Computed values

DFT (PBEsol) gives In2Pb5 in R-3m, no. 166 a ρ of 10.37 g/cm3, a mean NN distance of 3.292 Å, a unit cell dimension a of 5.485 Å, a unit-cell parameter c of 23.33 Å and an average distance from the Pb site to its first coordination shell of 3.440 Å.

HSE06 hybrid DFT predicts that MgZn3S2Se2 in Pmm2, no. 25 has a ρ of 4.132 g/cm3, a mean NN distance of 2.415 Å, a unit cell dimension a of 3.968 Å, a lattice parameter b of 3.981 Å, a unit-cell parameter c of 11.26 Å and an average nearest-neighbor distance at the 4-coordinate Mg site of 2.495 Å.

DFT (PBEsol) predicts that PdAgSn6 in P-1, no. 2 has a ρ of 8.052 g/cm3, a mean NN distance of 2.749 Å, a unit cell dimension a of 4.438 Å, a lattice parameter b of 6.520 Å, a unit-cell parameter c of 6.859 Å and an average nearest-neighbor distance at the 6-coordinate Ag site of 2.888 Å.

DFT (PBEsol) gives Ti5WNi4 in P4/mmm a ρ of 8.036 g/cm3, a mean NN distance of 2.598 Å, a unit cell dimension a of 3.090 Å, a unit-cell parameter c of 14.24 Å and an average nearest-neighbor distance at the 8-coordinate Ni site of 2.595 Å.

HSE06 hybrid DFT predicts that NaAu3HfTe4 in P-43m, no. 215 ((001) biaxial strain, ε = +3.6%) has a ρ of 7.441 g/cm3, a mean NN distance of 2.791 Å, a shortest center-to-vertex distance in the Te coordination polyhedron of 2.725 Å, a longest Te bond length in the first coordination shell of 3.019 Å and a perpendicular strain ε⊥ along the (001) normal of -3.648 %.

r2SCAN meta-GGA gives ruthenium monocarbide (RuC) in Immm, no. 71 a ρ of 8.823 g/cm3, a mean NN distance of 1.728 Å, a unit cell dimension a of 3.552 Å, a lattice parameter b of 4.415 Å, a unit-cell parameter c of 5.429 Å and an average distance from the C site to its first coordination shell of 1.433 Å.

r2SCAN meta-GGA gives Ca2Zn6SiGe in Amm2, no. 38 a ρ of 5.213 g/cm3, a unit cell dimension a of 5.768 Å, a lattice parameter b of 5.823 Å, a unit-cell parameter c of 10.87 Å and an average distance from the Zn site to its first coordination shell of 2.535 Å.

r2SCAN meta-GGA gives Sc2SnSe in Cmcm, no. 63 a ρ of 5.371 g/cm3, a mean NN distance of 2.728 Å, a unit cell dimension a of 4.033 Å, a lattice parameter b of 21.67 Å, a unit-cell parameter c of 4.070 Å and an average nearest-neighbor distance at the 9-coordinate Sn site of 2.998 Å.

r2SCAN meta-GGA gives LuVPO in Pmma, no. 51 a ρ of 6.684 g/cm3, a mean NN distance of 2.233 Å, a unit cell dimension a of 5.587 Å, a lattice parameter b of 4.069 Å, a unit-cell parameter c of 5.965 Å and an average nearest-neighbor distance at the 7-coordinate P site of 2.794 Å.

r2SCAN meta-GGA gives Ca2LaAg2In7 in R-3m, no. 166 a ρ of 6.779 g/cm3, a mean NN distance of 3.032 Å, a unit cell dimension a of 6.084 Å, a unit-cell parameter c of 28.39 Å and an average distance from the In site to its first coordination shell of 3.001 Å.

HSE06 hybrid DFT gives Mg2PbZnS4 in Pm, no. 6 a ρ of 3.895 g/cm3, a mean NN distance of 2.435 Å, a unit cell dimension a of 6.762 Å, a lattice parameter b of 4.028 Å, a unit-cell parameter c of 7.719 Å and a β angle of the conventional unit cell of 114.3 deg.

r2SCAN meta-GGA predicts that TiMn4Mo5 in P4/mmm, no. 123 (remark: doubtful) has a ρ of 8.579 g/cm3, a mean NN distance of 2.645 Å, a unit cell dimension a of 3.058 Å, a unit-cell parameter c of 15.47 Å and an average nearest-neighbor distance at the 8-coordinate Ti site of 2.718 Å.

r2SCAN meta-GGA predicts that Pd3Ga in P63/mmc has a ρ of 11.00 g/cm3, a mean NN distance of 2.710 Å, a unit cell dimension a of 5.554 Å, a unit-cell parameter c of 4.397 Å and an average nearest-neighbor distance at the 12-coordinate Ga site of 2.743 Å.

HSE06 hybrid DFT gives PbBiAsS5 in P-1, no. 2 a ρ of 5.076 g/cm3, a mean NN distance of 2.355 Å, a unit cell dimension a of 6.959 Å, a lattice parameter b of 8.275 Å, a unit-cell parameter c of 8.521 Å and an average distance from the S site to its first coordination shell of 2.432 Å.

r2SCAN meta-GGA gives barium indium oxide (Ba2In2O5) in P21/c, no. 14 a ρ of 4.711 g/cm3, a mean NN distance of 2.147 Å, a unit cell dimension a of 9.273 Å, a lattice parameter b of 7.295 Å, a unit-cell parameter c of 6.310 Å and a β angle of the conventional unit cell of 105.2 deg.

DFT (PBEsol) gives La6In2N in Fm-3m, no. 225 a ρ of 6.962 g/cm3, a mean NN distance of 2.714 Å, a unit cell dimension a of 10.09 Å and an average distance from the La site to its first coordination shell of 2.469 Å.